DFT results

Calculations on HgCd<sub>7</sub>Te<sub>8</sub> (mercury cadmium telluride) (F-43m) with strained cells' levels (r²SCAN, without spin-orbit coupling) yield a holes' deformation potential of 2.1 eV.
Calculations on LiHfPdIn (F-43m) (temperature: 600, bands: hse06, carriers: holes, doping: 19) with strained cells' levels (r²SCAN, without spin-orbit coupling) yield a holes' deformation potential of 1.2 eV.
Calculations on In<sub>2</sub>SnSe<sub>4</sub> (indium tin selenide) (P-3m1) (temperature: 600, bands: hse06, carriers: holes, doping: 19) with strained cells' levels (r²SCAN, without spin-orbit coupling) yield a holes' deformation potential of 1.1 eV.
Calculations on Cu<sub>2</sub>SiTe<sub>3</sub> (Cc) (temperature: 900, bands: hse06, carriers: holes, doping: 19) with strained cells' levels (r²SCAN, without spin-orbit coupling) yield a holes' deformation potential of 2.3 eV.
Calculations on Te<sub>5</sub>Se (P2/c) (temperature: 300, bands: hse06, carriers: holes, doping: 19) with strained cells' levels (r²SCAN, without spin-orbit coupling) yield a holes' deformation potential of 1.2 eV.
With strained cells' levels (r²SCAN, without spin-orbit coupling), we obtain for Ba<sub>2</sub>CeThAs<sub>4</sub> (barium cerium thorium arsenide) (Imma) (temperature: 600, bands: hse06, carriers: holes, doping: 19) a holes' deformation potential of 2.1 eV.
With strained cells' levels (r²SCAN, without spin-orbit coupling), we obtain for the Ir-Zn-Ga compound IrZnGa<sub>2</sub> (P4<sub>2</sub>nm) (temperature: 600, bands: hse06, carriers: holes, doping: 19) a holes' deformation potential of 2.0 eV.
Calculations on CuAu<sub>3</sub>Ga<sub>3</sub>AlTe<sub>8</sub> (P-4) with strained cells' levels (r²SCAN, without spin-orbit coupling) yield a holes' deformation potential of 2.2 eV.